Computed values

orthorhombic TiIr₃O₈ (space group Cmmm, orthorhombic), -1% uniaxial strain along [001] by GGA-PBE (remark: doubtful: the average over energy may be far from the value at the Fermi level itself, and can even change the other way) -> density of states within about 0.4 eV of the Fermi energy 0.410 states/eV per atom
orthorhombic ordered MnIrSn₀.₅Si₀.₅ (space group Pmn2₁, orthorhombic), -1% biaxial strain in the (001) plane by PET-OMat-S (machine-learned potential) -> ΔE vs. the undeformed cell 0.816 meV atom⁻¹, avg. in-plane stress (+ = tension) -0.870 GPa
MoS₂ (molybdenum disulfide), atomically thin sheet by PET-MAD-S 1.6 (machine-learned potential) -> lowest optical phonon frequency at Γ (imaginary shown as negative) 257.0 cm⁻¹
orthorhombic CoAgSi₂ (space group Pmc2₁, orthorhombic), -1% biaxial strain in the (100) plane by GGA-PBEsol -> density of states within about 0.2 eV of the Fermi energy 0.361 states/eV per atom, ΔE vs. the undeformed cell 1.101 meV atom⁻¹
monoclinic ordered Zr₀.₅Hf₀.₅O₂ (space group P2/c, monoclinic) by GGA-PBE -> average of the 6 shortest interatomic distances from the Hf site 2.100 Å
rhombohedral AlGaMgO₄ (space group R3m, rhombohedral) by vdW-DF-C09 -> volume 10 Å³/atom
tetragonal ZrWTe₈ (space group P422, tetragonal) by MACE-MPA-0 (machine-learned potential) -> lowest optical phonon frequency at Γ (imaginary shown as negative) 63.72 cm⁻¹
Co2NiCu2 (space group Immm) by WC (remark: doubtful: it includes the strain energy of another functional's geometry) -> heat of formation 0.1 eV atom⁻¹
Pb2CdSn3Te6 (space group P4/mmm), -0.5% uniaxial strain along [110] by GGA-PBEsol -> ΔE vs. the undeformed cell 0.398 meV atom⁻¹, σ (uniaxial, tension positive) -0.614 GPa
orthorhombic YCu (space group Pnma, orthorhombic), on the lattice of YNi by GGA-PBE -> density of states within about 0.2 eV of the Fermi energy 0.863 states/eV per atom
15R-silicon carbide (space group R3m, rhombohedral), +1.5% biaxial strain in the (0001) plane, other dimensions held by GGA-PBEsol -> effective mass of electrons 0.35 mₑ [measured: unstrained SiC (15R, R3m): electron mass 1 m_e]
tetragonal SrPbTi₂O₆ (space group P4/mmm, tetragonal) by GGA-PBE -> volume 12 Å³/atom